Computed values

Co<sub>6</sub>Ga<sub>5</sub>Ge (Cmmm), spins alternating (001) planes; DFT-PBEsol; cell volume per atom: 12 Å³ per atom
FeCoPtNi (Pmmm), +1% uniaxial strain along [010]; DFT-PBEsol; cell volume per atom: 12 Å³ per atom